DFT results

As2O8RbTa in P-3m1, #164 | DFT-HSE06 | calculated lowest direct bandgap: 5.25 eV | density ρ: 4.08 g/cm3 | E_hull (compound itself excluded from the hull): 14 meV atom⁻¹
Cl2CsTl in Fm-3m, #225 | DFT-HSE06 | calculated lowest direct bandgap: 5.21 eV